Computed values

the Ru (101̄1) GB with interstitial C (site 1, 3× supercell) was studied in r²SCAN (CP2K, on a learned potential's structure), where its RA product equals 0.4546 fΩ m².